Calculated properties

Q: What does HSE06 on r2SCAN geometries give for cubic SiC (3C, F-43m) with 3.7% of the carbon atoms replaced by antimony (1.8×10²¹ cm⁻³) (neutral dopants on a regular lattice, r2SCAN cell of the dopant-free crystal, SOC off) (remark: this method missed its lab check)?
A: The theoretical shift in band-gap energy when the undoped host is given as many electrons, balanced by a uniform positive background charge is -0.076 eV, the optical effective mass of the undoped host with the same number of electrons added in a jellium background is 0.363 m_e and the unscreened plasma frequency of the undoped host with the same number of electrons in a jellium background is 2.61 eV.

Task: estimate the PBEsol ΔSCF on r2SCAN+rVV10 geometries result for an Al atom (in AlCl; bonded to Cl, and to 3 O of the surface) of the adsorbed product of the step O-H* + O-AlMeCl* → (O)2AlCl* + CH4 (earlier: AlMe2Cl monomer binds at O-H and loses Me as CH4) on am-SiO2 with a surface OH concentration of 4.1 per nm² (surface coverage 0.69 nm⁻²) (remark: its lab check passed, but had no case like this; one small patch, and a learned potential made the glass; the surface is metastable, as it has a lower form; its calibration, in a metal, may not carry over; the product may have lower forms).
Answer: Al 2p3/2 BE (vs. E_vac of the adsorbate-free surface, one-point calibration to experiment) 80.71 eV

Q: What does LAK + Boltzmann transport with a constant mean free path give for BaAl2Si2 (#139) (structure optimized with r2SCAN) (remark: the same calculation in r2SCAN missed its lab check; a component's sign depends on the scattering that is assumed)?
A: The ordinary low-field Hall coefficient RH for B ∥ a at 295 K (negative for electrons) is 17.5 ×10⁻¹⁰ m³/C, the low-field ordinary RH (295 K, H ∥ c) is -0.132 ×10⁻¹⁰ m³/C and the orientation-averaged normal Hall coefficient at 295 K (low field, negative for n-type conduction) is 11.6 ×10⁻¹⁰ m³/C.

Task: estimate the r2SCAN result for an O atom (bonded to 1 Ga and 2 Zn; 2.40 Å from the defect) at interstitial H (charge -1; as H on metal; nearest metals Zn at 1.8 Å, In at 1.8 Å, Ga at 2.6 Å, Zn at 2.9 Å and Zn at 3.0 Å) in amorphous mixed oxide of indium, gallium and zinc in the atomic proportions 1:3:2 (remark: not checked against measurements; a learned potential made the glass; usually not the lowest form at this charge; without the cell's charged background, about 0.2 eV higher per unit of positive charge; with the core hole its sign may differ).
Answer: initial-state O 1s core-level binding energy shift relative to the O average in the defect-free film -0.55 eV and O 1s BE shift (initial state only, same atom, defective minus pristine) -0.13 eV

Q: What does r2SCAN+rVV10 give for the reaction SiH2(g) + H* → SiH3* (insertion in a surface bond) at a surface C atom at a step's edge on hydrogen-terminated 4H-SiC (0001) with bilayer-height steps (2.62 nm² surface cell)?
A: The d(Si-C) of the new bond, product is 1.91 Å and the d(Si-H) of the new bond, product is 1.47 Å.

Task: estimate the r2SCAN+rVV10 result for one triplet O2 molecule in Si40C44H60 model of a-SiC:H at 42 at% H (at the bottleneck found in one amorphous cell, encircled by 9 Si and 9 C atoms, centered 1.55 Å from the closest unperturbed network atom, O and H making the closest contact at 1.79 Å) (remark: not checked against measurements; the glass is a bond-switching model; the search can miss sites where the gas takes an electron or reacts).
Answer: permeation activation energy EP (maximum along the most favorable pathway through the glass, measured from the free gas) 1.55 eV, activation energy for diffusion, from the most stable site to the top of the easiest path through the glass 1.87 eV and ΔZPE (permeation barrier) 0.04 eV

Q: What does r2SCAN + Boltzmann transport with a constant mean free path give for NbRhSi (Pnma) (r2SCAN structure, axes b < a < c) (remark: this method missed its lab check; the mean Hall coefficient's sign depends on the scattering that is assumed; the bands' parts of the mean Hall coefficient nearly cancel, so unequal scattering could change even its sign)?
A: The ordinary low-field Hall coefficient RH for B ∥ a at 295 K (negative for electrons) is 7.14 ×10⁻¹⁰ m³/C, the 295 K ordinary Hall coeff. (low field, B along b, − for electrons, + for holes) is 8.65 ×10⁻¹⁰ m³/C, the low-field ordinary RH (295 K, H ∥ c) is -5.36 ×10⁻¹⁰ m³/C and the orientation-averaged normal Hall coefficient at 295 K (low field, negative for n-type conduction) is 3.48 ×10⁻¹⁰ m³/C.

Q: What does r2SCAN with semicore states give for an O atom (bonded to 2 In and 1 Ga at 1.80 to 2.15 Å) in low-density a-InGaZnO4 model with ρ = 5.53 g·cm⁻³ (undefected host, quenched structure no. 2) (remark: such values missed their lab check; a learned potential made the glass)?
A: The oxygen-17 quadrupolar coupling C_Q is 5.96 MHz.